Q: What does r²SCAN+rVV10 give for an uncharged 180° domain wall in an NbOI2-type monolayer of NbOBr2 (started between two pairs of chains, two walls per 2 cells) (remark: not checked against measurements; the wall may be at a saddle, and functionals differ widely)?
A: The DW energy E_DW (negative if the striped state is preferred) is 0.15 meV/Å and the peak polar displacement between the walls normalised to that of the uniformly polarised layer is 0.99.

Task: estimate the r²SCAN+rVV10 result for an uncharged 180° domain wall in an NbOI2-type monolayer of NbOI2 (started within a pair of chains, two walls per 4 cells) (remark: not checked against measurements; the wall may be at a saddle, and functionals differ widely).
Answer: DW energy E_DW (negative if the striped state is preferred) 0.54 meV/Å, wall width (from the steepest gradient between rows) 3.2 Å and peak polar displacement between the walls normalised to that of the uniformly polarised layer 1